We ran vdW-DF2 on a (100) film of SrMg2Ag4 (about 11 Å thick (on the ordered crystal's own axes), with Pd for the outermost Ag) (remark: doubtful) and found that its density of states within about 0.2 eV of the Fermi level is 0.381 states/eV per atom. We ran r²SCAN on Bi_Cu in CuO in P42/mmc (site fraction 1/16) and found that its substitution energy is 0.58 eV. When V_Ta[0] in Ba3ScTa2O9 in P-3m1 (relative to the pure elements, supercell of 30 atoms) is calculated with MACE-MPA-0 (machine-learned potential), the formation energy is 10.09 eV. We ran PBEsol on CaNiSi2 in Cmcm and found that its density of states within about 0.2 eV of the Fermi level is 0.408 states/eV per atom, its shear modulus (Hill average) is 56.73 GPa, its Young's modulus (Hill average) is 143.8 GPa, its Poisson's ratio (Hill average) is 0.267, its longitudinal speed of sound in a polycrystal is 6.743 km/s and its transverse speed of sound in a polycrystal is 3.800 km/s.